DFT results

beta-gallia, Hf-Ca pair (Hf(Ga)–Ca(Ga)), charge +1, spin 1/2, on the Ga site with 6 O at a mean 2.00 Å and the Ga site with 6 O at a mean 2.00 Å, about C1 symmetry, nucleus: Ca with 6 O at 2.15 to 2.31 Å, part of the defect, 2.29 Å from the atom with the most spin; HSE06 (remark: the isotropic part lacks core polarization); isotropic ⁴³Ca hyperfine coupling a 2.31 MHz; anisotropic ⁴³Ca hyperfine constant b (A∥ = a + 2b) -0.43 MHz